Simulation summary

SevenNet-0 (machine-learned potential) gives K2Na3Ag3Se4 in Cm (remark: doubtful: the cell and its end members may not have kept one structure) an energy of mixing from KAg3Se2 and KNa3Se2 in the C2/m structure of -41.36 meV/atom.